Q: What does rev-vdW-DF2 give for monolayer CdCl2 sliding on monolayer HfSe2 from the antiparallel AbC AcB to the antiparallel AbC BaC configuration (sites lettered from the bottom, anions in capitals, strained to a common lattice) (remark: not checked against measurements)?
A: The cell parameter a is 3.766 Å, the change in the electrostatic potential rise from the vacuum below to the vacuum above is -31.9 mV and the magnitude of ΔP_2D/2 on switching (out-of-plane dipole per unit area) is 0.141 pC/m.

Q: What does HSE06 hybrid DFT give for Al on the Si site near the interface of SiO2 on Si3N4 (1.1 Å into the amorphous SiO2 from interface 2, at a site bonded to 1 N + 3 O) (remark: one site in one model; shallow levels aren't counted)?
A: The equilibrium charge state for EF = E_VBM of a-Si3N4 is 0.00 e and the q at EF = E_CBM of amorphous Si3N4 is -1 e.

Task: estimate the optB86b-vdW result for the bilayer of MoSSe (S-Mo-Se from the bottom) over MoSSe (Se-Mo-S from the bottom) along the sliding path from AbA BcB to AbA CaC (at -2% biaxial strain, sites lettered from the bottom, anions in capitals) (remark: the same calculation in r2SCAN+rVV10 missed its lab check; sensitive to the choice of valence shells).
Answer: FK-model width of a shear domain boundary 4.09 nm

Task: estimate the r2SCAN meta-GGA result for the Si-H pair (Si(Y)–H(i)) in cubic Y2O3 (charge +2, C1 symmetry).
Answer: bond length r(H–O) in the defect centre 0.987 Å, d(H···O) from the defect H to the closest acceptor it faces 1.76 Å, ⟨d(Si–O)⟩ over 4 O neighbors of the defect Si 1.685 Å and net integrated spin magnetization 0 μ_B